Computed values

Task: estimate the PBEsol result for rhombohedral ScAlIn2O6 (R3).
Answer: transverse wave speed cT in a polycrystalline solid 3.643 km/s and Debye temperature derived from elastic moduli 540.4 K

Q: What does PBE give for rhombohedral Ga7AsP3Sb3 (R3)?
A: The transverse wave speed cT in a polycrystalline solid is 2.808 km/s, the Debye temperature derived from elastic moduli is 317.6 K and the directional harmonic mean hole mass ⟨1/mh*⟩⁻¹ is 0.076 m0.

Q: What does MACE-MPA-0+D3(BJ) (machine-learned potential) give for Mg3CdO4 (P-43m)?
A: The transverse wave speed cT in a polycrystalline solid is 3.034 km/s and the Debye temperature derived from elastic moduli is 432.4 K.

Task: estimate the EAM (force field) result for Ta8Co3Ni (P422).
Answer: transverse wave speed cT in a polycrystalline solid 1.824 km/s and Debye temperature derived from elastic moduli 244.4 K

Q: What does PET-OMat-S (machine-learned potential) give for monoclinic Ti3ZrCrN5 (Cm)?
A: The transverse wave speed cT in a polycrystalline solid is 4.867 km/s and the Debye temperature derived from elastic moduli is 745.1 K.

Task: estimate the PET-MAD-S 1.6 (machine-learned potential) result for monoclinic Rb12IClBr10 (C2/m).
Answer: transverse wave speed cT in a polycrystalline solid 1.723 km/s and Debye temperature derived from elastic moduli 172.2 K

Task: estimate the PBEsol result for tetragonal Y2InCu (P4/mmm).
Answer: transverse wave speed cT in a polycrystalline solid 2.264 km/s and Debye temperature derived from elastic moduli 263.7 K

Q: What does PBEsol give for Zn2SnGeO6 (C2/m)?
A: The transverse wave speed cT in a polycrystalline solid is 3.394 km/s and the Debye temperature derived from elastic moduli is 498.5 K.

Q: What does PBEsol give for orthorhombic MgZnSiS4 (Imma)?
A: The transverse wave speed cT in a polycrystalline solid is 2.937 km/s and the Debye temperature derived from elastic moduli is 371.3 K.

Q: What does SevenNet-0 (machine-learned potential) give for orthorhombic HfScB4 (Immm)?
A: The transverse wave speed cT in a polycrystalline solid is 3.510 km/s and the Debye temperature derived from elastic moduli is 541.7 K.

Q: What does CHGNet 0.3.0 (machine-learned potential) give for rhombohedral FeNiC2O6 (R-3)?
A: The transverse wave speed cT in a polycrystalline solid is 2.719 km/s and the Debye temperature derived from elastic moduli is 425.7 K.

Q: What does SevenNet-0 (machine-learned potential) give for triclinic Cs4H4Se3SO16 (P1)?
A: The transverse wave speed cT in a polycrystalline solid is 1.245 km/s and the Debye temperature derived from elastic moduli is 155.4 K.

Task: estimate the PET-MAD-S 1.6 (machine-learned potential) result for cubic NbW3 (Fm-3m).
Answer: transverse wave speed cT in a polycrystalline solid 2.493 km/s and Debye temperature derived from elastic moduli 325.4 K

Q: What does MACE-MPA-0 (machine-learned potential) give for orthorhombic Na4SeSO8 (F222)?
A: The transverse wave speed cT in a polycrystalline solid is 2.687 km/s and the Debye temperature derived from elastic moduli is 369.2 K.

Q: What does GFN1-xTB (tight binding) give for monoclinic GeCSi10 (Cm)?
A: The transverse wave speed cT in a polycrystalline solid is 3.223 km/s and the Debye temperature derived from elastic moduli is 396.2 K.

Q: What does MACE-MPA-0+D3(BJ) (machine-learned potential) give for monoclinic ZnCd4HgS6 (Pm)?
A: The transverse wave speed cT in a polycrystalline solid is 1.708 km/s and the Debye temperature derived from elastic moduli is 198.1 K.

Q: What does PBEsol give for cubic Ag4I3Br (Pm-3m)?
A: The transverse wave speed cT in a polycrystalline solid is 1.371 km/s and the Debye temperature derived from elastic moduli is 155.7 K.

Q: What does LDA give for cubic Sc4As3P (Pm-3m)?
A: The transverse wave speed cT in a polycrystalline solid is 3.637 km/s and the Debye temperature derived from elastic moduli is 451.2 K.

Task: estimate the MACE-MPA-0 (machine-learned potential) result for triclinic TaNb2WO8 (P-1) (remark: doubtful: it relaxed to a cell whose proportions differ from the given one's by over 8%).
Answer: transverse wave speed cT in a polycrystalline solid 2.673 km/s and Debye temperature derived from elastic moduli 386.6 K

Task: estimate the SevenNet-l3i5 (machine-learned potential) result for trigonal BaSr2Hg3 (P-3m1).
Answer: transverse wave speed cT in a polycrystalline solid 1.340 km/s and Debye temperature derived from elastic moduli 136.7 K

Q: What does PET-OMat-S (machine-learned potential) give for Pt4Bi7Sb (R3)?
A: The transverse wave speed cT in a polycrystalline solid is 1.347 km/s and the Debye temperature derived from elastic moduli is 152.1 K.

Q: What does MACE-MPA-0 (machine-learned potential) give for orthorhombic HfSnSiGeO8 (Cmm2)?
A: The transverse wave speed cT in a polycrystalline solid is 4.121 km/s and the Debye temperature derived from elastic moduli is 621.0 K.

Task: estimate the PET-OMat-S (machine-learned potential) result for rhombohedral MgCoTi2O6 (R3).
Answer: transverse wave speed cT in a polycrystalline solid 4.110 km/s and Debye temperature derived from elastic moduli 623.5 K

Task: estimate the MACE-MPA-0 (machine-learned potential) result for cubic ZnCdIn4S8 (F-43m).
Answer: transverse wave speed cT in a polycrystalline solid 2.282 km/s and Debye temperature derived from elastic moduli 268.8 K

Q: What does SevenNet-l3i5 (machine-learned potential) give for Li2BiSbO6 (R3)?
A: The transverse wave speed cT in a polycrystalline solid is 1.894 km/s and the Debye temperature derived from elastic moduli is 274.0 K.

Q: What does PET-OMat-S (machine-learned potential) give for orthorhombic ZrTiLi2 (Imma)?
A: The transverse wave speed cT in a polycrystalline solid is 2.269 km/s and the Debye temperature derived from elastic moduli is 275.6 K.

Q: What does PBE give for Al3InO6 (R3)?
A: The transverse wave speed cT in a polycrystalline solid is 4.679 km/s and the Debye temperature derived from elastic moduli is 725.9 K.

Q: What does PET-MAD-S 1.6 (machine-learned potential) give for Ga4As3P (P-43m)?
A: The transverse wave speed cT in a polycrystalline solid is 2.911 km/s and the Debye temperature derived from elastic moduli is 341.9 K.

Task: estimate the MACE-MPA-0 (machine-learned potential) result for rhombohedral YBiGa2O6 (R3).
Answer: transverse wave speed cT in a polycrystalline solid 2.752 km/s and Debye temperature derived from elastic moduli 397.8 K

Q: What does SevenNet-l3i5 (machine-learned potential) give for monoclinic Au2Ag5PdIn2 (Pm)?
A: The transverse wave speed cT in a polycrystalline solid is 1.036 km/s and the Debye temperature derived from elastic moduli is 131.7 K.

Task: estimate the PBE result for Sc4AlInN6 (C2/m).
Answer: transverse wave speed cT in a polycrystalline solid 5.060 km/s and Debye temperature derived from elastic moduli 744.5 K

Q: What does PBEsol give for monoclinic Li3In2CoO6 (C2/m)?
A: The transverse wave speed cT in a polycrystalline solid is 3.147 km/s and the Debye temperature derived from elastic moduli is 485.4 K.